First-principles data

compound, system, method, remark, energy change on segregation from the lowest-energy site in bulk Rh (negative if energetically favourable) [eV]
"Cl transport along the coincidence interface of Rh(111) with SiO2(0001) (α-quartz, O-terminated)", "domain-matched at 13:4 surface unit cells, 13.9° twist, SiO2 carrying strains of -1.5% and -1.5%", r2SCAN meta-GGA, "this method missed its lab check; an idealized interface; may depend on the cell's width; metastable, as the host can rebuild around the defect", -3.31
diffusion of Mo along the fcc Rh Σ5 (310)[001] symmetric tilt GB, -, RPBE, the same calculation in r2SCAN missed its lab check, -0.18